DFT results

Compound, Space group, Case, Method, Remark, E_vac − E_VBM [eV]
Mg₂VI₆ (magnesium vanadium iodide), #162, "two-dimensional structure, 2 layers", LDA, -, 4.9
Ca₂ZrO₄ (calcium zirconium oxide), #55, "(0 1 0) surface plane, 9.8 Å film", HSE, -, 5.9
Cl2 H3 Rb5(0 1 0) surface, #12, 4.3 Å film, r2SCAN+D4, "doubtful: the cells may differ in a second way, such as a distortion that only some of them made, so their differences needn't come from the stated change", 3.9
Cd1 Se4 Te1 Zn4(1 0 0) surface, #119, 8.2 Å film, GGA-PBEsol, -, 5.4
Ge3 Si2 Sn1(1 1 0) surface, #12, "7.9 Å film, hydrogen-capped", HSE, -, 4.8
Sn₂Se₃ (tin selenide), #167, "(10-11) surface plane, 5.8 Å film", GGA-PBEsol, -, 5.0
BaMg₂As₂ (barium magnesium arsenide), #139, "(1 0 0) surface plane, 17.2 Å film", TASK, -, 3.8
SnHg₃Se₄ (tin mercury selenide), #121, "(1 0 0) surface plane, 6.3 Å film", GGA-PBEsol, -, 5.5
In2GaPSb2, I-4m2, "(100) surface, 6.6 Å film", LDA, -, 4.7
Br2 Li4 O1(1 0 0) surface, #139, 3.9 Å film, HSE, -, 6.7
Ba2TlPCl2, P-6m2, "(11-20) surface, 8.9 Å film", LAK, -, 2.9
Mg2 S1 Te4 Zn3(11-20) surface, #160, 4.3 Å film, GGA-PBEsol, -, 5.6